MnFe5 (P2/m) by DFT-PBEsol => formation energy 0.0 eV/atom
NbAl(0 1 0) surface (Cmmm), 6.4 Å thick by PET-OMat-S (machine-learned potential) => surface energy γ 1.7 J/m²
ZrTiNbN3(0 1 0) surface (Imm2), 4.4 Å thick by DFT-r2SCAN => mean NN distance 2.152 Å, film thickness measured between the outermost atomic centers 2.607 Å, closest atom–atom distance 2.137 Å
MgZn5O6 (P3m1), Cl substituting for O (site 1 of 6), sublattice concentration 1/24 by PBEsol+D3(BJ) => computed maximum bandgap in the neighbourhood of the Fermi energy 0.522 eV, computed highest occupied to lowest unoccupied eigenvalue gap 0.000 eV
Ta3NbC4(1 1 0) surface (P4/mmm), 4.5 Å thick by DFT-PBE => near-Fermi-level density of states (DOS, window half-width ≈ 0.2 eV) 0.308 states/eV per atom
SnSiO4(1 1 0) surface (C222_1), 5.3 Å thick by DFT-PBE => surface energy γ 0.4 J/m²
Mg2CdZnO4 (Pm) by WC => orientationally averaged effective hole mass (harmonic average) 1.018 m₀
α-Sn (Fd-3m), P substituting for Sn, 1 in 32 by DFT-PBEsol (remark: doubtful) => near-Fermi-level density of states (DOS, window half-width ≈ 0.4 eV) 0.148 states/eV per atom
In6P5As(0 1 0) surface (Cm), 18.8 Å thick by DFT-PBE => conduction band minimum below the vacuum level 4.3 eV
orthorhombic GeS (Pnma), sheet, 2 layers by rev-vdW-DF2 => orientationally averaged effective hole mass (harmonic average) 1.394 m₀
CuPt-ordered InAlP2 (R3m), (11-20) surface, 8.1 Å film by DFT-PBE => valence band maximum below the vacuum level 5.5 eV
HfZrN2 (P4/mmm) by DFT-PBE => near-Fermi-level density of states (DOS, window half-width ≈ 0.4 eV) 0.322 states/eV per atom, ΔE_mix vs. Fm-3m ZrN and Fm-3m HfN 0.504 meV atom⁻¹
MnCoB4 (Pmm2) by DFT-PBE => near-Fermi-level density of states (DOS, window half-width ≈ 0.2 eV) 0.270 states/eV per atom
HfZr2N3 (I4/mmm), (001) surface, 13.6 Å film by DFT-PBE (remark: doubtful: it includes the strain energy of another functional's geometry) => surface energy γ 1.5 J/m²
beta-Sn3N4(0001) surface, 8.6 Å thick by DFT-PBE => conduction band minimum below the vacuum level 5.8 eV
Ga3PN2 (Cmc2_1) by WC (remark: doubtful: it includes the strain energy of another functional's geometry) => ΔE_mix vs. P3m1 GaP and P3m1 GaN 114.2 meV atom⁻¹